DFT results

Formula; Space group; Case; Method; Frequency below which heat is carried in 100 nm grains (50%) [cm-1]; Frequency below which heat is carried in 100 nm grains (90%) [cm-1]
Mg2In2Se5; #164; at 300 kelvin; r²SCAN+rVV10; 54; 92
Ba4In2Te2Se5; #127; at 600 kelvin; r²SCAN+rVV10; 31; 75
Mg2InPN4; #31; at 600 kelvin; r2SCAN; 94; 319
infinite-layer LaNiO2; -; at 600 kelvin; r²SCAN+U; 112; 431
Dy3WO6(BO3); #173; at 300 kelvin; r2SCAN; 55; 231
Ta4Ir5Sb5; #82; at 600 kelvin; r2SCAN; 63; 133
Ta2S; Pbcm; at 300 K; r2SCAN; 72; 176
SrCaSe2; R-3m; at 300 K; r²SCAN+rVV10; 87; 136
TlTmTe2; #166; at 300 kelvin; r²SCAN+rVV10; 33; 115
SrAl2C2; #164; at 300 kelvin; r2SCAN; 164; 371
KNaMg2Si4O10F2; #12; at 600 kelvin; r2SCAN; 176; 483
NiBSe3; #12; at 300 kelvin; r²SCAN+rVV10; 72; 145
SrGeV2O8; #15; at 600 kelvin; r2SCAN; 62; 445
KNdS2; #166; at 300 kelvin; r²SCAN+rVV10; 77; 137
GaF3; #63; at 300 kelvin; r2SCAN; 81; 350
ZnPt3O6; #65; at 300 kelvin; r2SCAN; 110; 357